DFT results

With r2SCAN shifted to the HSE06 gap, we obtain for RbTlPbO3 (P21/m) a static index of refraction (electronic only) of 2.10, a high-frequency relative permittivity of 4.42, a n(589 nm) of 2.25, a zero-frequency electronic birefringence Δn(0) of 0.253, a birefringence (λ = 589 nm) of 0.291 and an absorption threshold for vertical transitions at α = 1 μm⁻¹ of 2.58 eV.